Simulation summary

| Compound | Space group | Case | Method | Surface energy γ [J/m^2] |
|---|---|---|---|---|
| Mn2Co3Ge | Cmmm | (1 3 2) face | r2SCAN | 2.08 |
| Cs2Cu2MgI6 | P2_1/m | (1 0 -2) face | r²SCAN+rVV10 | 0.23 |
| Na2Se2 | P6_3/mmc | (0001) face | r²SCAN+rVV10 | 0.46 |
| Ba4Mg2Cd2SbAs3F4 | Cmm2 | (1 0 1) face | r2SCAN | 0.50 |
| Ti4TaW5N10 | Cm | (0 0 1) face | r2SCAN | 2.70 |
| ZrNb2S7 | P2_1/m | (0 0 1) face | r²SCAN+rVV10 | 0.19 |
| Sc2TiO5 | Pnma | (2 0 3) face | r2SCAN | 1.01 |
| ZrGeSi | Cmcm | (1 3 0) face | PBEsol | 1.62 |
| ScWO4Cl | P4/nmm | (0 0 1) face | r2SCAN | 0.27 |
| Li2FeAlO4 | P2/m | (1 1 1) face | r²SCAN+U | 0.93 |
| Mg2NCl | R-3m | (0001) face | r2SCAN | 0.43 |
| LaTaC2 | Pnma | (101) surface | r2SCAN | 1.20 |
| V2W2O11 | P-1 | (1-10) surface | r²SCAN+U+rVV10 | 0.43 |
| Eu3GaO | P2_1/m | (1 0 -1) face | r2SCAN | 0.64 |
| BaGe2 | Pnma | (100) surface | r2SCAN | 0.51 |
| Ti2Co | I4/mmm | (0 0 1) face | r2SCAN | 2.22 |